{"compound": "CaTiO3–CaHfO3 perovskite superlattice with (111) orientation", "system": "period of 2 + 2 cation planes, relaxed to zero stress, Pc symmetry", "method": "DFT (PBEsol)", "remark": "not checked against measurements", "wavenumber of the lowest-lying optic mode at the Brillouin-zone centre (40-atom cell, no LO–TO splitting) [1/cm]": 88, "max. optical phonon freq. at Γ (40-atom cell, no NAC) [1/cm]": 811}